NiCdF6 in R-3, Zn substituting for Cd, 1 in 4 by vdW-DF2 → onset of the high-absorption region (α ≥ 10/μm) 1.667 eV, spectral reflectance at 589 nm 25.62 %, n(589 nm) 2.342, extinction coefficient κ (λ = 589 nm) 1.194, n(193 nm) 1.246, extinction coefficient κ (λ = 193 nm) 0.407
Se4TeO in C2 by r²SCAN+rVV10 (remark: doubtful) → onset of the high-absorption region (α ≥ 10/μm) 1.896 eV, n(589 nm) 4.008
ZnCd3Se4 in Amm2 by HSE06 → onset of the high-absorption region (α ≥ 10/μm) 3.461 eV, n(193 nm) 2.151, extinction coefficient κ (λ = 193 nm) 1.464
MgAlGaGeN4 in Ima2 by r2SCAN → onset of the high-absorption region (α ≥ 10/μm) 4.079 eV, spectral reflectance at 589 nm 15.94 %, n(589 nm) 2.326, extinction coefficient κ (λ = 589 nm) 0.072, n(193 nm) 2.814, extinction coefficient κ (λ = 193 nm) 0.892
CuAg3Zn2Zr2Se8 in C2 by PBEsol → onset of the high-absorption region (α ≥ 10/μm) 1.858 eV, spectral reflectance at 589 nm 40.23 %, n(589 nm) 4.157, extinction coefficient κ (λ = 589 nm) 1.107, n(193 nm) 1.941, extinction coefficient κ (λ = 193 nm) 1.584
silicon phosphide in Pnnm by r2SCAN → onset of the high-absorption region (α ≥ 10/μm) 1.931 eV, spectral reflectance at 589 nm 39.24 %, n(589 nm) 4.190, extinction coefficient κ (λ = 589 nm) 0.806, n(193 nm) 1.538, extinction coefficient κ (λ = 193 nm) 2.741
Ba2MgH6 in P-3m1 by PBE0 → onset of the high-absorption region (α ≥ 10/μm) 4.958 eV, spectral reflectance at 589 nm 11.63 %, n(589 nm) 2.035, extinction coefficient κ (λ = 589 nm) 0.000, n(193 nm) 2.503, extinction coefficient κ (λ = 193 nm) 1.237
Pb8Se3Te5 in P2/m by HSE12 → onset of the high-absorption region (α ≥ 10/μm) 1.800 eV, spectral reflectance at 589 nm 55.61 %, n(589 nm) 6.528, extinction coefficient κ (λ = 589 nm) 1.470, n(193 nm) 0.931, extinction coefficient κ (λ = 193 nm) 1.339
InGaO3 in Cmc21 by r²SCAN+D3(BJ) → onset of the high-absorption region (α ≥ 10/μm) 3.731 eV, spectral reflectance at 589 nm 11.88 %, n(589 nm) 2.052, extinction coefficient κ (λ = 589 nm) 0.001, n(193 nm) 2.137, extinction coefficient κ (λ = 193 nm) 0.496
InAlO3 in Cmc21 by rev-vdW-DF2 → onset of the high-absorption region (α ≥ 10/μm) 3.785 eV, spectral reflectance at 589 nm 11.34 %, n(589 nm) 2.015, extinction coefficient κ (λ = 589 nm) 0.000, n(193 nm) 2.122, extinction coefficient κ (λ = 193 nm) 0.537
Lu4Te3S4 in C2/m by HSE06 → onset of the high-absorption region (α ≥ 10/μm) 2.224 eV, spectral reflectance at 589 nm 30.58 %, n(589 nm) 3.469, extinction coefficient κ (λ = 589 nm) 0.130, n(193 nm) 2.165, extinction coefficient κ (λ = 193 nm) 1.903
Zn4SSe3 in Cm by LC-ωPBE → onset of the high-absorption region (α ≥ 10/μm) 7.725 eV, spectral reflectance at 589 nm 11.58 %, n(589 nm) 2.031, extinction coefficient κ (λ = 589 nm) 0.000, n(193 nm) 2.342, extinction coefficient κ (λ = 193 nm) 0.000
InGa4Sb5 in Imm2 by r²SCANh → onset of the high-absorption region (α ≥ 10/μm) 1.875 eV, spectral reflectance at 589 nm 44.58 %, n(193 nm) 0.955, extinction coefficient κ (λ = 193 nm) 2.511
SnSi in P21 by PBEsol → onset of the high-absorption region (α ≥ 10/μm) 0.993 eV, spectral reflectance at 589 nm 65.60 %, n(589 nm) 5.531, extinction coefficient κ (λ = 589 nm) 4.654, n(193 nm) 0.564, extinction coefficient κ (λ = 193 nm) 2.352
BeO in P42/mnm by LDA → onset of the high-absorption region (α ≥ 10/μm) 7.978 eV, spectral reflectance at 589 nm 7.297 %, n(589 nm) 1.740, extinction coefficient κ (λ = 589 nm) 0.000, n(193 nm) 1.932, extinction coefficient κ (λ = 193 nm) 0.000 [measured: BeO (bromellite (wurtzite type), P63mc): refractive index = 1.719 (at 589 nm)]
Ga5AlN5As in P3, In substituting for Ga (site 3 of 3), 20% In by r2SCAN → onset of the high-absorption region (α ≥ 10/μm) 3.480 eV, spectral reflectance at 589 nm 21.73 %, n(589 nm) 2.739, extinction coefficient κ (λ = 589 nm) 0.133, n(193 nm) 2.508, extinction coefficient κ (λ = 193 nm) 1.592
LaYLu2O6 in Pmn21 by HSEsol → onset of the high-absorption region (α ≥ 10/μm) 6.462 eV, spectral reflectance at 589 nm 12.13 %, n(589 nm) 2.069, extinction coefficient κ (λ = 589 nm) 0.000, n(193 nm) 2.901, extinction coefficient κ (λ = 193 nm) 0.094
Al3GaSe2S2Te2 in P1 by HSE12 → onset of the high-absorption region (α ≥ 10/μm) 3.841 eV, spectral reflectance at 589 nm 17.44 %, n(589 nm) 2.434, extinction coefficient κ (λ = 589 nm) 0.000, n(193 nm) 2.878, extinction coefficient κ (λ = 193 nm) 1.863
YBiMo2N6 in C2/c by PBEsol → onset of the high-absorption region (α ≥ 10/μm) 2.111 eV, spectral reflectance at 589 nm 38.19 %, n(589 nm) 4.183, extinction coefficient κ (λ = 589 nm) 0.457, n(193 nm) 1.991, extinction coefficient κ (λ = 193 nm) 2.070
Na2LiBiO4 in Fmmm by PBEsol (remark: doubtful: it relaxed to a cell whose proportions differ from the given one's by over 8%) → onset of the high-absorption region (α ≥ 10/μm) 2.234 eV, spectral reflectance at 589 nm 18.04 %, n(589 nm) 2.394, extinction coefficient κ (λ = 589 nm) 0.406, n(193 nm) 1.829, extinction coefficient κ (λ = 193 nm) 1.211
α-PbO2-type GeO2 in Pbcn by LAK → onset of the high-absorption region (α ≥ 10/μm) 5.797 eV, spectral reflectance at 589 nm 10.47 %, n(589 nm) 1.957, extinction coefficient κ (λ = 589 nm) 0.000, n(193 nm) 2.222, extinction coefficient κ (λ = 193 nm) 0.258 [measured: GeO2 (quartz, P3121): refractive index = 1.735]
Ag3TeSe2SF in Cm by HSE06 → onset of the high-absorption region (α ≥ 10/μm) 2.492 eV, spectral reflectance at 589 nm 20.96 %, n(589 nm) 2.689, extinction coefficient κ (λ = 589 nm) 0.017, n(193 nm) 1.983, extinction coefficient κ (λ = 193 nm) 1.110
CdHg3O4 in Pm by rev-vdW-DF2 → onset of the high-absorption region (α ≥ 10/μm) 2.067 eV, spectral reflectance at 589 nm 25.00 %, n(589 nm) 2.906, extinction coefficient κ (λ = 589 nm) 0.491, n(193 nm) 1.980, extinction coefficient κ (λ = 193 nm) 1.323
delafossite CuGaO2 in R-3m by mBEEF → onset of the high-absorption region (α ≥ 10/μm) 2.978 eV, spectral reflectance at 589 nm 18.07 %, n(589 nm) 2.479, extinction coefficient κ (λ = 589 nm) 0.000, n(193 nm) 1.904, extinction coefficient κ (λ = 193 nm) 0.779
Mg2AgInS4 in Fmm2 by r2SCAN → onset of the high-absorption region (α ≥ 10/μm) 3.347 eV, spectral reflectance at 589 nm 17.54 %, n(589 nm) 2.441, extinction coefficient κ (λ = 589 nm) 0.002, n(193 nm) 2.639, extinction coefficient κ (λ = 193 nm) 1.385
Bi4SiGeO10 in Cm by evGW@r²SCAN → onset of the high-absorption region (α ≥ 10/μm) 5.578 eV, spectral reflectance at 589 nm 12.84 %, n(589 nm) 2.117, extinction coefficient κ (λ = 589 nm) 0.000, n(193 nm) 2.981, extinction coefficient κ (λ = 193 nm) 1.159
SnBiSe3 in R-3 by r²SCAN+D3(BJ) → onset of the high-absorption region (α ≥ 10/μm) 1.550 eV, spectral reflectance at 589 nm 38.99 %, n(589 nm) 4.166, extinction coefficient κ (λ = 589 nm) 0.793, n(193 nm) 1.419, extinction coefficient κ (λ = 193 nm) 1.783
CsHg2TlTe3Se in P1 by HSE06 → onset of the high-absorption region (α ≥ 10/μm) 2.242 eV, spectral reflectance at 589 nm 30.19 %, n(589 nm) 3.433, extinction coefficient κ (λ = 589 nm) 0.143, n(193 nm) 1.739, extinction coefficient κ (λ = 193 nm) 1.494
Mg2TeSe in P4/mmm by LDA → onset of the high-absorption region (α ≥ 10/μm) 2.781 eV, spectral reflectance at 589 nm 29.20 %, n(589 nm) 3.351, extinction coefficient κ (λ = 589 nm) 0.031, n(193 nm) 1.723, extinction coefficient κ (λ = 193 nm) 2.724
HfZrSi2C4 in P3m1 by HSE06 → onset of the high-absorption region (α ≥ 10/μm) 1.578 eV, spectral reflectance at 589 nm 36.21 %, n(589 nm) 3.379, extinction coefficient κ (λ = 589 nm) 1.419, n(193 nm) 2.789, extinction coefficient κ (λ = 193 nm) 2.040
Ca3TeC3 in P-6m2 by PBEsol → onset of the high-absorption region (α ≥ 10/μm) 1.891 eV, spectral reflectance at 589 nm 33.62 %, n(589 nm) 3.276, extinction coefficient κ (λ = 589 nm) 1.207, n(193 nm) 1.915, extinction coefficient κ (λ = 193 nm) 1.640
CaFeTaO5 in C2/c, neutral iron antisite on the calcium site, supercell of 32 atoms by PBEsol → onset of the high-absorption region (α ≥ 10/μm) 2.330 eV, spectral reflectance at 589 nm 21.06 %, n(589 nm) 2.649, extinction coefficient κ (λ = 589 nm) 0.328, n(193 nm) 1.704, extinction coefficient κ (λ = 193 nm) 1.183